3C-silicon carbide, vacancy-nitrogen pair (VSi–NC), 3C polytype, charge 0, spin 3/2, about C3v symmetry, nucleus: Si with 4 C at 1.84 to 1.90 Å, 1.84 Å from the atom with the most spin, mean of 6 alike
functional: HSE06
remark: a state with opposed spins is lower; not HSE06's ground state
Voronoi spin population of the atom: 0.010 electrons
PAW-sphere s spin population of the atom: -0.004 electrons
atomic p spin population ρ<sub>p</sub> (PAW sphere): -0.009 electrons
d-projected spin magnetization within the atom's PAW sphere: 0.012 electrons

monoclinic hafnia, chromium dopant on a hafnium site (CrHf), charge -1, spin 3/2, about C1 symmetry, nucleus: Hf with 7 O at 2.04 to 2.24 Å, 3.09 Å from the atom with the most spin
functional: HSE06
Voronoi spin population of the atom: 0.002 electrons
d-projected spin magnetization within the atom's PAW sphere: 0.001 electrons

diamond cubic silicon, tin-gallium pair (SnSi–GaSi), charge 0, spin 1/2, about C3v symmetry, nucleus: Si with 3 Si at 2.34 to 2.35 Å and 1 Sn at 2.53 Å, 2.53 Å from the atom with the most spin, mean of 3 alike
functional: DD-PBE0 on HSE06 geometries
remark: probably depends on the cell's size
Voronoi spin population of the atom: 0.024 electrons

monoclinic ZrO2 in P21/c, N on O's site, charge 0, spin 1/2, on the O site with 3 Zr at a mean 2.09 Å, about C1 symmetry, nucleus: O with 3 Zr at 2.04 to 2.17 Å, 2.79 Å from the atom with the most spin
functional: r2SCAN on HSE06 geometries
remark: this charge is never the stable one
Voronoi spin population of the atom: 0.038 electrons

wurtzite gallium nitride, vacancy-iron pair (VGa–FeGa), charge -2, spin 3, about C1 symmetry, nucleus: Fe with 4 N at 1.84 to 2.00 Å, part of the defect and with the most spin
functional: HSE06
Voronoi spin population of the atom: 4.073 electrons
PAW-sphere s spin population of the atom: 0.020 electrons
atomic p spin population ρ<sub>p</sub> (PAW sphere): 0.085 electrons
d-projected spin magnetization within the atom's PAW sphere: 3.879 electrons

monoclinic InGaZnO<sub>4</sub> (IGZO) in P2/m, monoclinic, vacancy-tungsten pair (VIn–WIn), Ga and Zn ordered in rows, charge +1, spin 1/2, on the In site with 6 O at a mean 2.19 Å and the In site with 6 O at a mean 2.19 Å, about C1 symmetry, nucleus: In with 6 O at 2.14 to 2.22 Å, 5.06 Å from the atom with the most spin
functional: HSE06
Voronoi spin population of the atom: 0.000 electrons

3C-gallium phosphide, phosphorus vacancy (VP), charge -2, spin 1/2, about C2 symmetry, nucleus: P with 4 Ga at 2.36 to 2.58 Å, 4.01 Å from the atom with the most spin, mean of 2 alike
functional: DD-PBE0 on HSE06 geometries
remark: this charge is never the stable one
Voronoi spin population of the atom: 0.018 electrons

quartz (silica) in P3<sub>2</sub>21, trigonal, technetium dopant on a silicon site (TcSi), charge +2, spin 1/2, about C2 symmetry, nucleus: Si with 4 O at 1.60 to 1.64 Å, 4.39 Å from the atom with the most spin, mean of 2 alike
functional: PBEsol on HSE06 geometries
Voronoi spin population of the atom: 0.000 electrons

β-Si3N4 in P63/m, Al on Si's site, charge 0, spin 1/2, about Cs symmetry, nucleus: Si with 4 N at 1.72 to 1.77 Å, 1.77 Å from the atom with the most spin, mean of 2 alike
functional: r2SCAN on HSE06 geometries
Voronoi spin population of the atom: -0.002 electrons

orthorhombic Si<sub>2</sub>N<sub>2</sub>O (disilicon dinitride oxide) in Cmc2<sub>1</sub>, orthorhombic, copper dopant on a silicon site (CuSi), charge -2, spin 1/2, about C1 symmetry, nucleus: Si with 1 O at 1.63 Å and 3 N at 1.65 to 1.74 Å, 2.98 Å from the atom with the most spin
functional: PBEsol on HSE06 geometries
Voronoi spin population of the atom: 0.005 electrons

diamond-cubic germanium in Fd-3m, cubic, vacancy-vacancy pair (VGe–VGe), at the measured lattice, charge -1, spin 1/2, about Cs symmetry, nucleus: Ge with 3 Ge at 2.48 to 2.50 Å, 3.42 Å from the atom with the most spin
functional: PBEsol on HSE06 geometries
remark: this charge is never the stable one; another electronic state than HSE06's; may be spin-contaminated
Voronoi spin population of the atom: 0.009 electrons

wurtzite aluminum nitride in P6<sub>3</sub>mc, hexagonal, aluminum antisite on the nitrogen site (AlN), charge +1, spin 3/2, about C3v symmetry, nucleus: Al with 4 N at 1.85 to 1.95 Å and 1 Al at 2.61 Å, 4.58 Å from the atom with the most spin, mean of 3 alike
functional: r2SCAN on HSE06 geometries
Voronoi spin population of the atom: 0.011 electrons